Crystal, Symmetry, Method, Calculated bandgap [eV]
KBiTeO6, P312, HSE06, 3.09